{"compound": "ZrAsS", "space_group": "Immm", "method": "r²SCAN+rVV10", "net magnetization [μ_B/atom]": 0.00}
{"compound": "Nb3TiS6(0001) surface", "space_group": "P6322", "method": "RPBE", "CO adsorption energy using the revised PBE functional of Hammer, Hansen and Nørskov [eV]": -1.36}